formula & lab value & theory & theoretical width of the largest electronic gap close to E$_{F}$ [eV] & theoretical energy gap between occupied and unoccupied states [eV] \\
\hline
chalcopyrite zinc silicon arsenide & band gap 1.7 eV (chalcopyrite, 298 K) & LAK & 1.699 & 1.699 \\